First-principles data

Q: What does DFT (PBEsol) give for the Pd-Co-Pt compound PdCo2Pt (C2/m)?
A: The mean bond length at the Pd site for 12-fold coordination is 2.637 Å.